DFT results

| Crystal | Space group | Case | Method | Calculated band gap [eV] |
|---|---|---|---|---|
| (010) orthorhombic Cd3Se2Te surface | Fdd2 | t_film = 13.2 Å | HSE | 1.95 |
| (100) tetragonal BaGa2Ge2 surface | I4/mmm | t_film = 13.4 Å | HSE12s | 0.00 |